Calculated properties

According to r2SCAN, Ti-for-Sc substitution at the CSL interface of Al3Sc(111) and N-terminated TiN(111) (on the most open Sc position, 1 solute per 0.87 nm², 1:4 surface-cell ratio, 0° in-plane rotation, TiN under -3.4% and -3.4% strain) (remark: not checked against measurements; an idealized interface, with no sites tried inside the TiN) has a segregation energy E_seg (zero: solute substituting in bulk Al3Sc, negative: bound) of 0.00 eV. According to r2SCAN, W on the Al sublattice at the Σ3 (112)[1-10] symmetric tilt GB of Cu3Au-structured Al3Sc (Al substitutional site, 3.4 Å off the boundary plane, 1 solute/1.64 nm²) (remark: not checked against measurements) has a segregation energy E_seg (zero: solute substituting in bulk Al3Sc, negative: bound) of 0.08 eV.